First-principles data

| compound | space group | system | method | result | measured |
|---|---|---|---|---|---|
| Pt2B | P63/mmc | titanium dopant on a platinum site, 1 in 16 | r2SCAN meta-GGA | lattice constant a 2.965 Å; c-axis length 10.19 Å; average of the 3 shortest interatomic distances from the doping site 2.525 Å; volume change per atom 1.091 % | - |
| Zr3MoAl2N2 | P3m1 | V substituting for Zr (site 1 of 3), 1 in 12 | r2SCAN meta-GGA | lattice constant a 3.179 Å; c-axis length 13.93 Å; average of the 3 shortest interatomic distances from the doping site 2.063 Å; volume change per atom -1.875 % | - |
| Sn2CdMg3O8 | C2/m | - | r2SCAN meta-GGA | lattice constant a 10.63 Å; unit cell dimension b 6.278 Å; c-axis length 6.173 Å | - |
| Zn2Hg2Cd3S7 | R3m | - | r2SCAN meta-GGA | lattice constant a 4.052 Å; c-axis length 70.42 Å | - |
| LaMg2Si2 | P4/mmm | zinc dopant on a silicon site, 1 in 16 | r2SCAN meta-GGA | lattice constant a 4.315 Å; c-axis length 5.853 Å; ⟨d_NN⟩ at the dopant site 2.328 Å; volume change per atom 0.342 % | - |
| CrCuSrAs2 | I-4m2 | - | r2SCAN meta-GGA | lattice constant a 4.059 Å; c-axis length 12.46 Å; ρ 5.710 g/cc; average nearest-neighbor distance ⟨d_NN⟩ 2.641 Å; minimum nearest-neighbour distance 2.466 Å | - |
| Al5Ni2Ru3 | P2/m | manganese dopant on a ruthenium site (site 2 of 2), 11.1% Mn | DFT (PBEsol) | lattice constant a 6.474 Å; unit cell dimension b 3.011 Å; c-axis length 6.478 Å; average of the 14 shortest interatomic distances from the doping site 2.720 Å; volume change per atom -0.200 % | - |
| Ag2CaS2 | P-3m1 | zinc dopant on a silver site, 1 in 18 | r2SCAN meta-GGA | lattice constant a 4.168 Å; c-axis length 6.904 Å; average of the 7 shortest interatomic distances from the doping site 2.709 Å; volume change per atom 0.261 % | - |
| SrCrO4 | I41/a | - | HSE06 hybrid DFT | lattice constant a 5.195 Å; c-axis length 12.39 Å | - |
| Fr2HCl | R-3m | - | HSE06 hybrid DFT | lattice constant a 4.858 Å; c-axis length 24.00 Å; ρ 4.900 g/cc; average nearest-neighbor distance ⟨d_NN⟩ 3.396 Å; minimum nearest-neighbour distance 3.345 Å | - |
| Zn2HgSSe2 | P1 | - | HSE06 hybrid DFT | lattice constant a 13.51 Å; unit cell dimension b 4.051 Å; c-axis length 5.783 Å; ρ 6.040 g/cc; average nearest-neighbor distance ⟨d_NN⟩ 2.431 Å; average distance from Zn to its 4 nearest neighbors 2.434 Å | - |
| epsilon-tricobalt nitride | - | selenium dopant on a nitrogen site, 1 in 6 | DFT (PBEsol) | lattice constant a 4.651 Å; c-axis length 4.219 Å; average of the 6 shortest interatomic distances from the doping site 2.142 Å; volume change per atom 7.136 % | - |
| GaNi4Fe3 | Fmmm | - | DFT (PBEsol) | lattice constant a 5.001 Å; unit cell dimension b 5.002 Å; c-axis length 14.07 Å; ρ 8.909 g/cc; average nearest-neighbor distance ⟨d_NN⟩ 2.471 Å; average distance from Ga to its 12 nearest neighbors 2.505 Å | - |
| sodium hydrogen selenide (NaHSe) | Ama2 | arsenic dopant on a selenium site, 1 in 16 | HSE06 hybrid DFT | lattice constant a 7.535 Å; unit cell dimension b 6.553 Å; c-axis length 6.277 Å; ⟨d_NN⟩ at the dopant site 1.528 Å; volume change per atom 0.840 % | - |
| Zn3MnTe4 | P-42m | bismuth dopant on a tellurium site, 1 in 16 | DFT (PBEsol) | lattice constant a 6.090 Å; c-axis length 6.117 Å; average of the 4 shortest interatomic distances from the doping site 2.681 Å; volume change per atom 0.174 % | - |
| AlAg3Au4 | P4/mmm | - | r2SCAN meta-GGA | lattice constant a 2.983 Å; c-axis length 15.34 Å; ρ 13.85 g/cc; average nearest-neighbor distance ⟨d_NN⟩ 2.811 Å; minimum nearest-neighbour distance 2.680 Å | - |
| Ni3Si | Pm-3m | Re substituting for Si, 1 in 8 | r2SCAN meta-GGA | lattice constant a 3.481 Å; average of the 12 shortest interatomic distances from the doping site 2.473 Å; volume change per atom 1.434 % | - |
| CuZrGe | I4/mmm | gallium dopant on a germanium site, 25% Ga | r2SCAN meta-GGA | lattice constant a 3.809 Å; c-axis length 13.54 Å; average of the 9 shortest interatomic distances from the doping site 2.666 Å; volume change per atom 0.222 % | - |
| Pt2Pd4GeSi2 | P1 | - | DFT (PBEsol) | lattice constant a 3.512 Å; unit cell dimension b 6.469 Å; c-axis length 6.511 Å | - |
| Sn3Ga2Zn3N8 | P-4 | carbon dopant on a nitrogen site (next to 1 Ga, 2 Sn and 1 Zn), 6.25% C | r2SCAN meta-GGA | lattice constant a 4.692 Å; c-axis length 9.448 Å; average of the 4 shortest interatomic distances from the doping site 2.059 Å; volume change per atom 0.326 % | - |
| cadmium germanium arsenide (CdGeAs2) | Fdd2 | - | r2SCAN meta-GGA | lattice constant a 8.465 Å; unit cell dimension b 8.472 Å; c-axis length 11.29 Å; ρ 5.495 g/cc; average nearest-neighbor distance ⟨d_NN⟩ 2.497 Å; average distance from Ge to its 4 nearest neighbors 2.446 Å | CdGeAs2 (chalcopyrite, I-42d): density 5.6 g/cm³ (298 K, crystalline) |
| Pd4PtTa2 | C2/m | - | r2SCAN meta-GGA | lattice constant a 9.013 Å; unit cell dimension b 3.786 Å; c-axis length 6.389 Å; ρ 15.06 g/cc; average nearest-neighbor distance ⟨d_NN⟩ 2.720 Å; β (conventional cell) 96.19 ° | - |
| Cd5HgO6 | C2/m | - | r2SCAN meta-GGA | lattice constant a 5.806 Å; unit cell dimension b 10.03 Å; c-axis length 5.804 Å | - |
| TaZrHf3S10 | P3m1 | vanadium dopant on a hafnium site (site 2 of 3), 1 in 9 | rVV10 | lattice constant a 3.606 Å; c-axis length 29.19 Å; average of the 6 shortest interatomic distances from the doping site 2.453 Å; volume change per atom -1.372 % | - |